CaBe(CO₃)₂ (C2)
functional: HSEsol
calculated E_g (direct): 7.38 eV
volumetric mass density: 2.13 g/cc
energy above the convex hull of competing phases: 21 meV per atom

Ba₄ZrIr₂O₁₂ (barium zirconium iridium oxide) (R3̄m)
functional: HSE
calculated E_g (direct): 2.04 eV

ScSb₃Te₆ (Pm)
functional: r²SCAN+rVV10
calculated E_g (direct): 0.79 eV

VSe (vanadium selenide) (P6₃/mmc)
functional: HSE06+D3
calculated E_g (direct): 2.87 eV
volumetric mass density: 6.15 g/cc
energy above the convex hull of competing phases: -204 meV per atom

LiAgBeAl₂S₅ (P2₁)
functional: r²SCANh
calculated E_g (direct): 4.15 eV
calculated E_g (with SOC): 4.14 eV
volumetric mass density: 2.94 g/cc
energy above the convex hull of competing phases: 46 meV per atom

PtO(SO₄) (P1̄)
functional: r²SCAN+rVV10
calculated E_g (direct): 1.41 eV

NiCoMnMo₄B₇N₇Se₂S₆Cl₆ (P3)
functional: HSE
calculated E_g (direct): 1.83 eV

CdZn2CrN4 (I-4)
functional: HSE
calculated E_g (direct): 2.22 eV

RbVF3 (P63cm)
functional: r²SCAN+U
calculated E_g (direct): 2.84 eV

CrHf₃N₅ (chromium hafnium nitride) (Cmc2₁)
functional: r²SCAN
calculated E_g (direct): 0.71 eV

TbCrMo₅S₈ (terbium chromium molybdenum sulfide) (P1)
functional: r²SCAN
remark: 4f levels left out
calculated E_g (direct): 0.50 eV

HgGa2S2 (Pnnm)
functional: r²SCAN+rVV10
calculated E_g (direct): 1.66 eV